Mo₂WS₆ (No. 8), +1.5% [010] uniaxial strain / PBE+D3(BJ) / d_max from Mo to its first coordination shell: 2.411 Å / average lateral strain: -0.320 %
SnMo₃S₈ (No. 25), ε_biax = +1.2% in the (010) plane / PBE+D3(BJ) / d_max from Mo to its first coordination shell: 2.463 Å / out-of-plane strain ε⊥ for the (010) orientation: -0.594 %
Mo₃WS₈ (No. 25), ε_biax = -1% in the (010) plane / PBE+D3(BJ) / d_max from Mo to its first coordination shell: 2.399 Å / out-of-plane strain ε⊥ for the (010) orientation: 0.347 %
Mo₃WS₆Se₂ (No. 8), under 6 GPa / r2SCAN+D3(BJ) / d_max from Mo to its first coordination shell: 2.500 Å / relative volume change: -8.357 %
Mo₂ZrHfSi₂ (No. 26), ε_biax = -0.8% in the (001) plane / r²SCAN / d_max from Mo to its first coordination shell: 2.730 Å / out-of-plane strain ε⊥ for the (001) orientation: 0.660 %
MoNbGe₂Si₂ (No. 6), ε_biax = +1.5% in the (001) plane / r²SCAN / d_max from Mo to its first coordination shell: 2.756 Å / out-of-plane strain ε⊥ for the (001) orientation: -0.647 %
Mo₂Nb₃CN₄ (No. 38), ε_biax = +1.5% in the (001) plane / GGA-PBE / d_max from Mo to its first coordination shell: 2.237 Å / out-of-plane strain ε⊥ for the (001) orientation: -0.800 %
Mo₇W (No. 10), ε_biax = -0.8% in the (100) plane / GGA-PBE / d_max from Mo to its first coordination shell: 2.764 Å / out-of-plane strain ε⊥ for the (100) orientation: 0.820 %
MoReO₆ (No. 65), ε_biax = -0.75% in the (100) plane / GGA-PBE / d_max from Mo to its first coordination shell: 1.919 Å / out-of-plane strain ε⊥ for the (100) orientation: 0.252 %
CoMoSi (No. 38), +1.5% [001] uniaxial strain / GGA-PBEsol / d_max from Mo to its first coordination shell: 2.915 Å / average lateral strain: -0.370 %
TaW3Mo3 (Cm), -0.5% biaxial strain in the (001) plane / GGA-PBE / d_max from Mo to its first coordination shell: 3.231 Å / out-of-plane strain ε⊥ for the (001) orientation: 0.454 %
Mo₂Nb₂Se₅Te₃ (No. 6), +1.6% [001] uniaxial strain / PBE+D3(BJ) / d_max from Mo to its first coordination shell: 2.723 Å / average lateral strain: -0.277 %